Calculated properties

- SnGe2Si2 (R3m): rSCAN density of states within about 0.2 eV of the Fermi level 0.028 states/eV per atom
- rhombohedral ScBiFe₂O₆ (R3), nonmagnetic calculation: r²SCAN+rVV10 density of states within about 0.2 eV of the Fermi level 0.767 states/eV per atom
- rhombohedral TiTaC₂ (R3̄m), cell parameters taken from ZrTaC₂: r²SCAN density of states within about 0.2 eV of the Fermi level 0.316 states/eV per atom
- TiCo2Al (P4/mmm): r²SCAN density of states within about 0.2 eV of the Fermi level 0.715 states/eV per atom, mean Fermi velocity 2.795 10⁵ m/s
- hexagonal SbTaAs₂I₂ (P6̄m2): r²SCAN+rVV10 density of states within about 0.2 eV of the Fermi level 0.734 states/eV per atom
- orthorhombic titanium monosilicide (TiSi) (Cmmm): PBEsol density of states within about 0.2 eV of the Fermi level 0.566 states/eV per atom, mean Fermi velocity 4.460 10⁵ m/s
- tetragonal Sr₂TiNbO₆ (P4/mmm), (110) in-plane biaxial strain of +1.6%: PBEsol density of states within about 0.2 eV of the Fermi level 0.215 states/eV per atom, energy relative to the unstrained cell 7.226 meV/atom, mean in-plane stress, positive in tension 5.944 GPa
- orthorhombic HfTi₂V₂N₅ (Immm), applied [100]–[001] shear of +3%: PBE density of states within about 0.2 eV of the Fermi level 0.625 states/eV per atom
- cubic scandium nitride (ScN) (Fm3̄m), cell parameters taken from TiN: PBEsol density of states within about 0.2 eV of the Fermi level 0.048 states/eV per atom, shear modulus (Hill average) 245.4 GPa, Young's modulus (Hill average) 618.0 GPa, elastic constant C11 918.4 GPa, elastic constant C12 182.2 GPa, elastic constant C44 186.0 GPa
- NiGe (F-43m): LDA (VWN) density of states within about 0.2 eV of the Fermi level 0.523 states/eV per atom, mean Fermi velocity 7.829 10⁵ m/s
- hexagonal aluminum phosphide (AlP) (P6̄m2): PBE density of states within about 0.2 eV of the Fermi level 0.312 states/eV per atom, mean Fermi velocity 11.27 10⁵ m/s, energy relative to the zinc blende structure 486.9 meV/atom
- trigonal Mn₂PdSSe₂ (P3m1): PBEsol density of states within about 0.2 eV of the Fermi level 0.339 states/eV per atom, spin polarisation near the Fermi level 59.49 %, largest spin moment on one atom 3.734 μB